Calculated properties

near-interface H_i at the Al<sub>0.25</sub>Ga<sub>0.75</sub>N(0001)/Al<sub>2</sub>O<sub>3</sub> interface, 1.4 Å into the amorphous Al2O3 from interface 1, the Ga face, (0001), of Al0.25Ga0.75N against Al2O3, bonded to 1 H at charge +1, bonded to 1 Al + 1 Ga at charge -1
functional: HSE
remark: one site in one model; shallow levels aren't counted; the defect moves or rebonds away from this site; its depth differs with its charge
stable charge state q at E<sub>F</sub> = E<sub>V</sub> (Al<sub>0.25</sub>Ga<sub>0.75</sub>N): 1 e
stable charge state at the CBM of Al<sub>0.25</sub>Ga<sub>0.75</sub>N: -1 e

N-Al2Ga dangling bond near the polar Al<sub>0.25</sub>Ga<sub>0.75</sub>N/Si<sub>3</sub>N<sub>4</sub> interfaces, d = 1.0 Å into Al<sub>0.25</sub>Ga<sub>0.75</sub>N, interface 2: N-polar Al<sub>0.25</sub>Ga<sub>0.75</sub>N(000-1)/Si<sub>3</sub>N<sub>4</sub>
functional: HISS
remark: one site in one model; shallow levels aren't counted
stable charge state q at E<sub>F</sub> = E<sub>V</sub> (Al<sub>0.25</sub>Ga<sub>0.75</sub>N): 0.00 e
stable charge state at the CBM of Al<sub>0.25</sub>Ga<sub>0.75</sub>N: -1 e

N dangling bond (backed by three Ga) near the interface of SiO2 on the polar faces of Al0.25Ga0.75N, 1.1 Å into the Al0.25Ga0.75N from interface 2, the N face, (000-1), of Al0.25Ga0.75N against SiO2
functional: r²SCAN
remark: one site in one model; shallow levels aren't counted
stable charge state q at E<sub>F</sub> = E<sub>V</sub> (Al<sub>0.25</sub>Ga<sub>0.75</sub>N): 0.00 e
stable charge state at the CBM of Al<sub>0.25</sub>Ga<sub>0.75</sub>N: -1 e